We ran DFT (PBEsol) on Sc3MoRu4 (P4/mmm) and found that its ΔEf is -0.39 eV atom⁻¹.

We ran DFT (PBEsol) on LaPt3Al2 (P6/mmm) and found that its calculated band-gap energy is 0.00 eV.

When WRu3Si4 (R3) is calculated with BEEF-vdW, the ΔEf is -0.46 eV atom⁻¹.

We ran DFT (r2SCAN) on HfPt2Ga (P6_3/mmc) (biaxial ε∥ = -0.75%, (11-20) plane) and found that its V/N is 16.9 Å3/atom.

We ran Stillinger-Weber (force field) on ordered Cd0.25Hg0.75Te (R3m) (external pressure of 1.5 GPa) and found that its V/N is 32.7 Å3/atom.

When Cs2GeS3 (C2/m) is calculated with DFT (r2SCAN), the static εr is 7.4.

We ran DFT (r2SCAN) on MgTaF6 (Fm-3m) and found that its lowest optical phonon frequency at Γ (imaginary shown as negative) is 13.49 cm-1.

When ordered PbGe0.5Sn0.5 (Pmm2) is calculated with DFT (r2SCAN), the maximum first-shell Sn–neighbour separation r_max is 2.888 Å.